At the HSE06+D3 level, rhombohedral Li2HfI6 (No. 148) shows a calculated band gap of 3.09 eV.